{"compound": "bare Cu(111)", "system": "reaction HfCl4 → HfCl3* + Cl* at a full inhibitor layer of hexafluoroacetylacetone (enol) (bound by Hhfac → C5HO2F6* + ½ H2; 2.7 per nm²), 1.48 nm² cell", "method": "rev-vdW-DF2//r2SCAN+rVV10", "remark": "not checked against measurements; the inhibitors move aside, over an unknown barrier", "reaction energy to the adsorbed products, relative to the separated reactants [eV]": -1.32}
{"compound": "unpassivated, adsorbate-free Ge(001) surface, 2×1", "system": "reaction Al (adatom) + Ge (top layer) → Al (top layer) + Ge (adatom) (an adatom's exchange into the top layer), 2.56 nm² cell", "method": "HSE06-D3(BJ)//r2SCAN+rVV10", "remark": "not checked against measurements", "reaction energy (ΔE_rxn) [eV]": 0.03, "reaction energy for forming the product at the most favourable site found [eV]": -0.09}
{"compound": "CH3OH(ad) → CH3O(ad) + H(ad) on β-Mo2N(001) (Mo/N-terminated)", "method": "rev-vdW-DF2", "remark": "not checked against measurements", "reaction energy relative to isolated adsorbed species, without coadsorbate interactions [eV]": -0.71}
{"compound": "Si36N22C28H54 model of a-SiCN:H at 39 at% H", "system": "reaction Si-H + H2O → Si-OH + H2 of one molecule with one Si-H bond, at one 1.5 Å bond picked for a low transition state, with the attacked Si bonded to 1 H, 1 N and 2 C, and the leaving H to 1 Si", "method": "r2SCAN+rVV10", "remark": "this method missed its lab check on reaction energies; the glass is a bond-switching model", "reaction energy (relative to the gas-phase molecule and pristine glass, by-product in the gas phase, negative if exothermic) [eV]": -1.15}
{"compound": "surface step CH2CH* + O* → C2H2* + OH* on the (111) face of iridium", "method": "optB88-vdW//rev-vdW-DF2", "remark": "not checked against measurements", "reaction energy relative to isolated adsorbed species, without coadsorbate interactions [eV]": -0.04}
{"compound": "fluorine-passivated wurtzite ZnO(10-10) with 11.9 fluorine atoms per nm²", "system": "ligand transfer F* + Ga(CH3)3 → CH3* + GaF(CH3)2, which hands CH3 to a top Zn atom (originally bonded to 4 F and 1 O), 1.34 nm² cell", "method": "ωB97M-V//r2SCAN+rVV10", "remark": "not checked against measurements; the surface is metastable, as it has a lower form", "reaction energy from the separated reactants to the separated products, in the surface's lowest form found [eV]": 0.13}
{"compound": "reaction HN(CH3)2* → N(CH3)2* + H* on Si-terminated tetragonal MoSi2(112) precovered with 2.4 N(CH3)2 per nm²", "system": "1.24 nm² cell", "method": "r2SCAN+rVV10//rev-vdW-DF2", "remark": "not checked against measurements", "reaction energy relative to isolated adsorbed species, without coadsorbate interactions [eV]": -0.09}
{"compound": "bare Mo(110)", "system": "reaction MoCl5 → MoCl4* + Cl* at a full inhibitor layer of benzaldehyde (bound by benzaldehyde → C7H5O* + ½ H2; 2.0 per nm²), 1.54 nm² cell", "method": "rev-vdW-DF2//r2SCAN+rVV10", "remark": "not checked against measurements; other bonds change too; the inhibitors move aside, over an unknown barrier", "reaction energy to the adsorbed products, relative to the separated reactants [eV]": -4.94}